DFT results

GaAg₃Te₄ [I4̄2m], P_{Te}, site fraction 1/16
functional: r²SCAN
unit-cell edge length a: 6.194 Å
lattice parameter c: 12.55 Å
doped-site bond distance d_avg, averaged over the 4 nearest neighbours: 2.393 Å
per-atom volume change ΔV/V_0: -2.397 %